Computed values

## Nb2CrRuN2(1 1 0) (#99), 4.3 Å thin film
r2SCAN meta-GGA results
work function: 3.9 eV

## Au2Al(1 1 0) (#225), 12.7 Å thin film
HSE06 hybrid DFT results
work function: 4.7 eV

## BaCuCrTe3(0 1 0) (#11), 10.5 Å thin film
optB88-vdW results
work function: 3.8 eV

## Mg2NiCu (Fm-3m), (110) surface, 6.5 Å film
r2SCAN meta-GGA results
work function: 4.1 eV

## Zr2TiTe6, neutral Zr_Te defect (next to 2 Ti and 1 Zr) in a sheet, 27-site supercell
HSE03 results
remark: doubtful
work function: 4.8 eV

## RuCuAl4(1 0 0) (#125), 11.9 Å thin film
HSE06 hybrid DFT results
work function: 4.3 eV

## SrAl, (11-20) thin film, about 9 Å thick, with tin in place of the outermost aluminum
DFT-LDA results
work function: 3.5 eV

## ZrNiGe(10-10) (#186), 3.5 Å thin film
r2SCAN meta-GGA results
work function: 4.6 eV

## MgHf2Ir3 (P4/mmm), (110) surface, 4.4 Å film
HSE06 hybrid DFT results
work function: 4.1 eV

## RhAsP(0 0 1) (#14), 8.2 Å thin film
DFT (PBEsol) results
work function: 5.0 eV

## NbPtSi (Pnma), (001) surface, 14.7 Å film
HSE12 results
work function: 4.6 eV

## BaCo2Ge2(1 0 0) (#139), 4.0 Å thin film
PBEsol+SOC results
remark: doubtful
work function: 4.6 eV

## NbRh8(0 0 1) (#139), 7.6 Å thin film
r2SCAN meta-GGA results
work function: 4.8 eV

## ZrCuAl(11-20) (#187), 8.4 Å thin film
DFT (PBEsol) results
work function: 4.3 eV

## TaRh3 (P63/mmc), (0001) surface, 6.6 Å film
DFT (PBEsol) results
work function: 5.1 eV

## AgSnBi(11-20) (#166), 9.0 Å thin film
r2SCAN+SOC results
work function: 4.4 eV

## BaCoSi(1 0 0) (#129), 9.7 Å thin film
DFT (PBEsol) results
work function: 2.7 eV

## Fe2PtNi(11-20) (#166), 6.5 Å thin film
HSE06 hybrid DFT results
work function: 4.1 eV

## MoRh(1 1 0) (#123), 5.8 Å thin film
r2SCAN+SOC results
work function: 4.5 eV

## Sc6CN2 (C2/m), (100) surface, 13.7 Å film
r2SCAN meta-GGA results
work function: 2.7 eV

## BaAg2Bi2 (P4/nmm), (100) surface, 4.9 Å film
optB88-vdW results
work function: 3.5 eV

## SrCa2Au (Pnma), (010) surface, 5.0 Å film
r2SCAN meta-GGA results
work function: 2.6 eV

## V11Cr(0 1 0) (#65), 12.5 Å thin film
r2SCAN meta-GGA results
work function: 4.9 eV

## Ca3Zn(0 1 0) (#62), 5.0 Å thin film
r2SCAN meta-GGA results
work function: 2.5 eV

## Pt2Au (I4/mmm), (100) surface, 4.2 Å film
v2-sregTM results
work function: 5.2 eV

## BaTiPt(1 0 1) (#129), 11.6 Å thin film
MS-PBEl results
work function: 3.0 eV

## LaPtAuSi2(1 0 0) (#129), 6.5 Å thin film
AM05 results
work function: 3.8 eV

## AuAsTe, (010) thin film, approximately 8 Å thick, indexed in the ordered unit cell, with P on the outermost As sites
DFT-LDA results
work function: 4.9 eV

## ordered Ta0.5Nb0.5C(0 0 1) (#141), 6.7 Å thin film
DFT (PBEsol) results
work function: 3.6 eV

## Ca2RhAl (R3m), (11-20) surface, 8.4 Å film
MVS results
work function: 3.1 eV

## In8Al(1 0 0) (#139), 10.1 Å thin film
HISS results
work function: 3.9 eV

## Ti3RuZn2(1 0 1) (#123), 8.8 Å thin film
HISS results
work function: 3.8 eV